First-principles data

compound	method	result
adsorbed F adatom on a free-standing single puckered layer of SnSe	HSE06	stable charge state at midgap Fermi level -1 e; most positive thermodynamically stable charge 1 e; most negative thermodynamically stable charge -1 e
Te on S's site in free-standing monolayer WSSe (Janus 2H)	rev-vdW-DF2	stable charge state at midgap Fermi level 0.00 e
an adatom of Ni on free-standing monolayer 2H-WTe2	dielectric-dependent range-separated hybrid r2SCAN	stable charge state at midgap Fermi level 0.00 e; only stable charge state 0.00 e
substrate-free 1L 2H-MoTe₂ with one Zr adatom	r2SCAN+rVV10	stable charge state at midgap Fermi level 1 e
silver adatom on a single layer of InSe in vacuum, with no substrate	HSE06	stable charge state at midgap Fermi level 1 e; most positive thermodynamically stable charge 1 e; most negative thermodynamically stable charge 0.00 e